First-principles data

At the DFT (r2SCAN) level, the (0001) surface of Ti2Au2C [R-3m] shows a work function Φ of 3.68 eV. At the DFT (r2SCAN) level, a (0001) slab of Sc5Hg2B8 [No. 166] shows a work function Φ of 4.27 eV. According to DFT (r2SCAN), a (101) slab of TbCo2P [No. 62] (treated as non-magnetic) has a work function Φ of 2.74 eV. At the DFT (r2SCAN) level, the (01-12) surface of NiCuAs2 [P-3m1] (no spin) shows a work function Φ of 4.92 eV.